Computed values

We ran r²SCAN+rVV10 on CdAu2O4 (space group I41/a) and found that its enthalpy of formation is -0.6 eV/atom. We ran DFT-PBE on CsPbLuF$_{6}$ (space group Pc) and found that its enthalpy of formation is -3.2 eV/atom. When NaNbS$_{2}$ (space group P6$_{3}$/mmc) is calculated with HSE06+D3, the enthalpy of formation is -1.5 eV/atom. We ran DFT-r2SCAN on Ni2CoSiS4 (space group #5) and found that its enthalpy of formation is -0.5 eV/atom. We ran DFT-PBE on Rb2AuAs (space group Cmcm) and found that its enthalpy of formation is -0.5 eV/atom. We ran DFT-HSE06 on ordered Cs$_{0.5}$Li$_{0.5}$I (space group P4/nmm) and found that its enthalpy of formation is -1.5 eV/atom. We ran DFT-r2SCAN on LiNiN (space group Pmc2$_{1}$) and found that its enthalpy of formation is -0.1 eV/atom. When Tl2Cu2HfTe4 (space group C222) is calculated with r²SCAN+rVV10, the enthalpy of formation is -0.5 eV/atom. When K$_{4}$Co$_{3}$FeO$_{8}$ (space group P-4) is calculated with r²SCAN+U, the enthalpy of formation is -1.5 eV/atom. When HgAsO$_{3}$ (space group P-31m) is calculated with DFT-PBE, the enthalpy of formation is -0.9 eV/atom. We ran r²SCAN+rVV10 on MnSb$_{2}$ (manganese diantimonide) (space group P4$_{3}$2$_{1}$2) and found that its enthalpy of formation is 0.1 eV/atom. When CaNi$_{2}$Al$_{3}$ (space group P6/mmm) is calculated with DFT-PBE, the enthalpy of formation is -0.5 eV/atom. We ran DFT-r2SCAN on Ac$_{4}$Cu$_{3}$IrO$_{12}$ (space group C2/m) and found that its enthalpy of formation is -2.3 eV/atom. We ran r²SCAN+rVV10 on AgPbSF (space group P4bm) and found that its enthalpy of formation is -1.2 eV/atom. When NaCo4O8 (space group #87) is calculated with DFT-r2SCAN, the enthalpy of formation is -1.3 eV/atom. We ran r²SCAN+rVV10 on Nb$_{4}$Se (space group P4$_{2}$/m) and found that its enthalpy of formation is -0.4 eV/atom. We ran r²SCAN+rVV10 on ordered Cs$_{0.5}$K$_{0.5}$H (space group R-3m) and found that its enthalpy of formation is -0.3 eV/atom. We ran r²SCAN+U on NaNi$_{2}$AlO$_{4}$ (space group Cmmm) and found that its enthalpy of formation is -2.1 eV/atom. We ran r²SCAN+rVV10 on Mn$_{3}$Cd$_{3}$As$_{2}$Te$_{3}$ (space group Imm2) and found that its enthalpy of formation is -0.4 eV/atom. When (C$_{2}$H$_{3}$N)$_{2}$(Br$_{2}$) (space group C2/m) is calculated with r²SCAN+D4, the enthalpy of formation is 0.0 eV/atom. When Ba$_{2}$OsO$_{5}$ (space group Cmcm) (non-spin-polarized) is calculated with DFT-PBE, the enthalpy of formation is -2.0 eV/atom. When La3MgGaS7 (space group P63) is calculated with DFT-HSE06, the enthalpy of formation is -2.0 eV/atom. When CoTcI$_{6}$ (space group R3) is calculated with r²SCAN+U+rVV10, the enthalpy of formation is -0.3 eV/atom. We ran DFT-r2SCAN on TiRhSi (space group Pnma) and found that its enthalpy of formation is -1.0 eV/atom. We ran DFT-r2SCAN on NbMnRh2 (space group #225) and found that its enthalpy of formation is -0.5 eV/atom. We ran DFT-r2SCAN on GdBeGe (space group P-6m2) and found that its enthalpy of formation is -0.7 eV/atom. We ran r²SCAN+U on Na4Ba3V4O15 (space group R-3m) and found that its enthalpy of formation is -2.6 eV/atom. We ran DFT-HSE06 on MnFeGaS4 (space group I-4) and found that its enthalpy of formation is -0.8 eV/atom. When NaH4F5 (space group I41/a) is calculated with DFT-PBE, the enthalpy of formation is -1.9 eV/atom. When Mn$_{2}$Fe$_{3}$F$_{15}$ (space group C2) is calculated with r²SCAN+U, the enthalpy of formation is -2.7 eV/atom. We ran DFT-PBEsol on LuB2C2 (space group P4/mbm) and found that its enthalpy of formation is -0.4 eV/atom. When TiCuGeSb (space group P4/nmm) is calculated with r²SCAN+rVV10, the enthalpy of formation is -0.3 eV/atom.